{"formula": "Mn4Co8ZnIn3", "sg": "Pm-3m", "case": "-0.5% (110) biaxial strain", "xc": "DFT-PBEsol", "net magnetization [μB per atom]": 1.02}